Within DD-RSH-CAM, CsRb3H4Se4 (P1) (-1% uniaxial strain along [100]) is found to have a calculated E_gap of 5.2 eV.

HfZrGe2 (R-3m, #166) (in the HfTiGe2 lattice) was studied in BEEF-vdW, where its calculated E_gap equals 0.0 eV.

Within r2SCAN+D4, KS8 (I4/mmm, #139) is found to have a calculated E_gap of 0.0 eV.

Within PBEsol, Sc2MnNbO7 (Cm, #8) is found to have a calculated E_gap of 1.4 eV.